Simulation summary

With harmonic transition-state theory on RPBE//rev-vdW-DF2, we obtain for the reaction HMe-amd* → Me-amd* + H* on Ru/Si-terminated CsCl-type RuSi(110) (HMe-amd: N,N'-dimethylacetamidine, Me-amd: N,N'-dimethylacetamidinate) a decadic logarithm of the forward rate coefficient in s⁻¹ at 200 °C of 4.8, a decadic logarithm of the forward rate coefficient in s⁻¹ at 300 °C of 6.1, a decadic logarithm of the forward rate coefficient in s⁻¹ at 400 °C of 7.0, a log10 of the reverse rate coefficient in s⁻¹ per surface site at 300 °C, for unit coverages of the reacting species of 5.3 and a log10 γ at 300 °C, γ = reaction probability per gas-surface collision of -11.1. With harmonic transition-state theory on r²SCAN+rVV10//rev-vdW-DF2, we obtain for CH3C(CH2)CH3* dissociation to CH3C(CH)CH3* + H* over the hexagonal MoSi2(10-11) surface with Si termination (remark: the same calculation in rev-vdW-DF2 missed its lab check on barriers) a decadic logarithm of the forward rate coefficient in s⁻¹ at 200 °C of 5.9, a decadic logarithm of the forward rate coefficient in s⁻¹ at 300 °C of 7.1, a decadic logarithm of the forward rate coefficient in s⁻¹ at 400 °C of 7.9, a log10 of the reverse rate coefficient in s⁻¹ per surface site at 300 °C, for unit coverages of the reacting species of 7.2 and a log10 γ at 300 °C, γ = reaction probability per gas-surface collision of 0.0.